Simulation summary

* Mo$_{3}$TaTi$_{2}$ [Cmmm], uniaxial [100] strain of +2%: PBEsol lowest optical-branch frequency at the BZ center (negative for an imaginary mode) 122.1 cm-1